Within PBEsol on r2SCAN+rVV10 geometries, a free-standing (-111) film of 6 cation layers cut from monoclinic (P21/c) ZrO2 (with 2 H2O taken up on each face, doped with 2 La for Zr and 1 O vacancy per 44 Å² cell, dopants in the middle layers) (remark: not checked against measurements) is found to have a solution energy (hexagonal La2O3 consumed, monoclinic ZrO2 formed) of 0.788 eV per La.
Within r2SCAN on r2SCAN+rVV10 geometries, an unsupported 6-cation-layer slab model of the rutile (P42/mnm) TiO2 (110) surface (2×1 cell, bare, doped with 2 La for Ti and 1 O vacancy per 38 Å² cell, dopants in the second cation layer) (remark: not checked against measurements) is found to have a solution energy (taking up hexagonal La2O3 and giving off rutile TiO2) of 0.451 eV per La and a change in the vacuum level difference across the slab relative to the undoped slab (surface closer to the dopants minus surface farther away) of 0.03 eV.
Within r2SCAN+rVV10, a slab model of the orthorhombic Pca21 Hf0.5Zr0.5O2 (111) surface (free-standing, 6 cation layers) (polar axis c, Hf and Zr in alternate planes, 1×2 cell, with 2 × (OH⁻ added on the positive face and H⁺ added on the negative face), doped with 2 La for Hf and 1 O vacancy per 91 Å² cell, dopants in the outermost cation layer at the polarization's positive face) (remark: not checked against measurements; includes a lasting rearrangement of the host) is found to have a solution energy (hexagonal La2O3 consumed, monoclinic HfO2 formed) of -1.529 eV per La.